First-principles data

r2SCAN+rVV10 predicts that AgBi(IO3)4 (space group Cc) has a net magnetic moment of 0.0 μB/atom. DFT-r2SCAN gives RbTi2NbBi4 (space group C2/m) a net magnetic moment of 0.0 μB/atom.